crystal	system	method	remark	result
amorphous InGaZnO4	In atom (bonded to 6 O; 2.94 Å from the defect) at an O vacancy holding two H (charge 0; as two H on metals; the missing O was bonded to 3 In and 1 Zn; nearest metals Zn at 1.9 Å, In at 2.2 Å, In at 2.2 Å, In at 2.3 Å and Zn at 3.0 Å)	r²SCAN	such values missed their lab check, which had only other elements; a learned potential made the glass	QCC C_Q for In-115 -286 MHz; asymmetry parameter η of the electric field gradient tensor 0.74
methylated amorphous SiO2 (a model of SiOCH), with 2.8 Si-CH3 and 1.4 OH per nm²	tetrakis(ethylmethylamido)hafnium adsorbed, 1.45 nm² cell	transition-state theory on ωB97M-V//r2SCAN+rVV10	not checked against measurements; one patch of a glass that a learned potential made; the slab may have a lower form	activation energy for molecular desorption from the Arrhenius equation at 250 °C 1.03 eV; lg(k_des/s⁻¹), molecular desorption, T = 150 °C 8.1; lg(k_des/s⁻¹), molecular desorption, T = 250 °C 10.5; lg(k_des/s⁻¹), molecular desorption, T = 350 °C 12.0; lg(k_des/s⁻¹), molecular desorption, T = 450 °C 13.2